{"formula": "Ir(C2H5)(CO)3* fragmentation step giving Ir(CO)3* + C2H5* on an Ir(111) slab", "xc": "harmonic transition-state theory on optB88-vdW//rev-vdW-DF2", "remark": "the same calculation in rev-vdW-DF2 missed its lab check on barriers; a ligand is bound by another atom than usual", "log10 of the rate constant of the forward reaction in s⁻¹ at 200 °C": 1.5, "log10 of the rate constant of the forward reaction in s⁻¹ at 300 °C": 3.4, "log10 of the rate constant of the forward reaction in s⁻¹ at 400 °C": 4.8}
{"formula": "elementary step acac* → CH3C(O)CHC(CH2)O* + H* on RuAl(110) terminated by both Al and Ru", "case": "acac: acetylacetonate", "xc": "harmonic transition-state theory on optB88-vdW//rev-vdW-DF2", "remark": "the same calculation in rev-vdW-DF2 missed its lab check on barriers", "log10 of the rate constant of the forward reaction in s⁻¹ at 200 °C": 7.9, "log10 of the rate constant of the forward reaction in s⁻¹ at 300 °C": 8.8, "log10 of the rate constant of the forward reaction in s⁻¹ at 400 °C": 9.4, "log10 of the reverse reaction rate per site in s⁻¹ at unit coverages and 300 °C": 7.0}
{"formula": "SiHCl3(ads) → SiHCl2(ads) + Cl(ads) on Si-terminated TaSi2(10-12), CH3-precovered at 7.9 nm⁻²", "case": "1.53 nm² cell", "xc": "harmonic transition-state theory on optB88-vdW//rev-vdW-DF2", "remark": "the same calculation in rev-vdW-DF2 missed its lab check on clean surfaces' barriers; the surface itself rearranges; the layer has a lower arrangement that the search missed; the barrier may be too high, as the path starts above the reactants' lowest state; the layer rearranges into a higher form than its reference, and a lower one may exist; the barrier may be too low, as DFT didn't follow the whole path", "log10 of the rate constant of the forward reaction in s⁻¹ at 200 °C": -5.7, "log10 of the rate constant of the forward reaction in s⁻¹ at 300 °C": -2.5, "log10 of the rate constant of the forward reaction in s⁻¹ at 400 °C": -0.1}
{"formula": "the reaction Rh(EtCp)(cod)* → Rh(cyclo[CH2CH2CHCHCH2CHCHCH])(EtCp)* + H* on Rh(111) precovered with 1.3 (EtCp) per nm²", "case": "1.57 nm² cell, cod: 1,5-cyclooctadiene", "xc": "harmonic transition-state theory on optB88-vdW//rev-vdW-DF2", "remark": "the same calculation in rev-vdW-DF2 missed its lab check on clean surfaces' barriers; may be too fast, as any rise to the separated fragments isn't counted", "log10 of the rate constant of the forward reaction in s⁻¹ at 200 °C": 7.8, "log10 of the rate constant of the forward reaction in s⁻¹ at 300 °C": 8.6, "log10 of the rate constant of the forward reaction in s⁻¹ at 400 °C": 9.2}
{"formula": "dissociative step Si2H6* → 2 SiH3* on the Si-terminated Mo3Si(110) slab precovered to 7.4 Br nm⁻²", "case": "1.35 nm² cell", "xc": "harmonic transition-state theory on rev-vdW-DF2", "remark": "this method missed its lab check on clean surfaces' barriers; the saddle has no imaginary mode on a rigid slab; the layer rearranges into a higher form than its reference, and a lower one may exist; the saddle is mainly another motion than the bond's breaking", "log10 of the rate constant of the forward reaction in s⁻¹ at 200 °C": -24.3, "log10 of the rate constant of the forward reaction in s⁻¹ at 300 °C": -18.5, "log10 of the rate constant of the forward reaction in s⁻¹ at 400 °C": -14.4, "log10 of the reactive sticking coefficient at 300 °C, neglecting site blocking by the layer": -31.1}
{"formula": "CH3C(CH3)N* → CH3C(CH2)N* + H*, Al/Cu-terminated η2-CuAl(001), axes b < c < a", "xc": "harmonic transition-state theory on rev-vdW-DF2", "remark": "this method missed its lab check on barriers", "log10 of the rate constant of the forward reaction in s⁻¹ at 200 °C": 1.7, "log10 of the rate constant of the forward reaction in s⁻¹ at 300 °C": 3.5, "log10 of the rate constant of the forward reaction in s⁻¹ at 400 °C": 4.7, "log10 of the reverse reaction rate per site in s⁻¹ at unit coverages and 300 °C": 3.6}
{"formula": "the reaction SiClI3* → SiClI2* + I* on Co/Si-terminated CoSi2(110)", "xc": "harmonic transition-state theory on RPBE//rev-vdW-DF2", "remark": "the reactant is unbound in this method, so this means little", "log10 of the rate constant of the forward reaction in s⁻¹ at 200 °C": 11.5, "log10 of the rate constant of the forward reaction in s⁻¹ at 300 °C": 11.8, "log10 of the rate constant of the forward reaction in s⁻¹ at 400 °C": 12.0}
{"formula": "CH3C(CH3)O* dissociation to CH3C(CH2)O* + H* at the (110) surface of tungsten", "xc": "harmonic transition-state theory on r2SCAN+rVV10//rev-vdW-DF2", "remark": "the same calculation in rev-vdW-DF2 missed its lab check on barriers", "log10 of the rate constant of the forward reaction in s⁻¹ at 200 °C": 9.5, "log10 of the rate constant of the forward reaction in s⁻¹ at 300 °C": 10.1, "log10 of the rate constant of the forward reaction in s⁻¹ at 400 °C": 10.5, "log10 of the reverse reaction rate per site in s⁻¹ at unit coverages and 300 °C": 1.9, "log10 of the reactive sticking probability at 300 °C": 0.0}
{"formula": "CH3CH2I(a) → CH3CHI(a) + H(a) on Ru(0001) precovered with 0.6 p-cymene/nm²", "case": "1.59 nm² cell, cymene: p-cymene", "xc": "harmonic transition-state theory on optB88-vdW//rev-vdW-DF2", "remark": "the same calculation in rev-vdW-DF2 missed its lab check on clean surfaces' barriers; only an estimate, as no saddle converged; further bonds break past the saddle", "log10 of the rate constant of the forward reaction in s⁻¹ at 200 °C": -1.5, "log10 of the rate constant of the forward reaction in s⁻¹ at 300 °C": 1.1, "log10 of the rate constant of the forward reaction in s⁻¹ at 400 °C": 2.9}
{"formula": "dissociative loss of I from Al(CH3CH(CH2)CH3)3I* to Al(CH3CH(CH2)CH3)3* + I* on Al-terminated ZrAl3(110) of D0₂₃ type", "xc": "harmonic transition-state theory on r2SCAN+rVV10//rev-vdW-DF2", "remark": "the same calculation in rev-vdW-DF2 missed its lab check on barriers; an adsorbate has partly split; a reactant or product has no intact minimum", "log10 of the rate constant of the forward reaction in s⁻¹ at 200 °C": 5.2, "log10 of the rate constant of the forward reaction in s⁻¹ at 300 °C": 6.4, "log10 of the rate constant of the forward reaction in s⁻¹ at 400 °C": 7.2}
{"formula": "the reaction SiH3N(CH3)2* → N(CH3)2* + SiH3* on Si-terminated PtSi(011) (axes b < a < c) precovered with 3.8 PF3 per nm²", "case": "1.58 nm² cell", "xc": "harmonic transition-state theory on r2SCAN+rVV10//rev-vdW-DF2", "remark": "the same calculation in rev-vdW-DF2 missed its lab check on clean surfaces' barriers; the layer rearranges into a lower form than its reference; the barrier may be far too high, as the path may not begin at the reactant's lowest pose; counts from the reactant's rearranged layer; the top may be too high, as its layer is in a higher form than the reactant's; may be too fast, as any rise to the separated fragments isn't counted", "log10 of the rate constant of the forward reaction in s⁻¹ at 200 °C": 1.6, "log10 of the rate constant of the forward reaction in s⁻¹ at 300 °C": 3.5, "log10 of the rate constant of the forward reaction in s⁻¹ at 400 °C": 4.9}
{"formula": "the reaction AlI3* → AlI2* + I* on Al-terminated Al3Ta(110) precovered with 8.6 CH3O per nm²", "case": "1.4 nm² cell", "xc": "harmonic transition-state theory on RPBE//rev-vdW-DF2", "remark": "an adsorbed state may be short-lived; the layer has a lower arrangement that the search missed; the surface itself rearranges; only an estimate, as no saddle converged; may be too fast, as any rise to the separated fragments isn't counted; the reactant is unbound in this method, so this means little", "log10 of the rate constant of the forward reaction in s⁻¹ at 200 °C": -4.7, "log10 of the rate constant of the forward reaction in s⁻¹ at 300 °C": -1.6, "log10 of the rate constant of the forward reaction in s⁻¹ at 400 °C": 0.5}
{"formula": "the reaction Zr(N(CH3)2)3(Cp)* → Zr(CH3NCH2)(N(CH3)2)2(Cp)* + H* on Si-terminated ZrSi2(021) (axes c < a < b)", "xc": "harmonic transition-state theory on RPBE//rev-vdW-DF2", "remark": "no saddle was found on the path; the reactant is unbound in this method, so this means little", "log10 of the rate constant of the forward reaction in s⁻¹ at 200 °C": 2.3, "log10 of the rate constant of the forward reaction in s⁻¹ at 300 °C": 4.4, "log10 of the rate constant of the forward reaction in s⁻¹ at 400 °C": 5.8}
{"formula": "*CH3OH → *CH3O + *H on N(CH3)2*-precovered Mo(110), 4.5 N(CH3)2* nm⁻²", "case": "1.12 nm² cell", "xc": "harmonic transition-state theory on r2SCAN+rVV10//rev-vdW-DF2", "remark": "the same calculation in rev-vdW-DF2 missed its lab check on clean surfaces' barriers; the layer rearranges into a higher form than its reference, and a lower one may exist", "log10 of the rate constant of the forward reaction in s⁻¹ at 200 °C": 11.2, "log10 of the rate constant of the forward reaction in s⁻¹ at 300 °C": 11.3, "log10 of the rate constant of the forward reaction in s⁻¹ at 400 °C": 11.3, "log10 of the reverse reaction rate per site in s⁻¹ at unit coverages and 300 °C": -4.2}
{"formula": "the reaction SiH4* → SiH3* + H* on Co/Si-terminated CoSi(100) precovered with 13.7 Si per nm²", "case": "1.17 nm² cell", "xc": "harmonic transition-state theory on optB88-vdW//rev-vdW-DF2", "remark": "the same calculation in rev-vdW-DF2 missed its lab check on clean surfaces' barriers", "log10 of the rate constant of the forward reaction in s⁻¹ at 200 °C": 3.5, "log10 of the rate constant of the forward reaction in s⁻¹ at 300 °C": 4.8, "log10 of the rate constant of the forward reaction in s⁻¹ at 400 °C": 5.8, "log10 of the reverse reaction rate per site in s⁻¹ at unit coverages and 300 °C": -2.9, "log10 of the reactive sticking probability at 300 °C": -6.3}
{"formula": "SiBrCl2* dissociation to SiBrCl* and Cl* on Mo/Si-terminated t-MoSi2(110)", "xc": "harmonic transition-state theory on RPBE//rev-vdW-DF2", "log10 of the rate constant of the forward reaction in s⁻¹ at 200 °C": 11.5, "log10 of the rate constant of the forward reaction in s⁻¹ at 300 °C": 11.7, "log10 of the rate constant of the forward reaction in s⁻¹ at 400 °C": 11.8, "log10 of the reverse reaction rate per site in s⁻¹ at unit coverages and 300 °C": 9.3}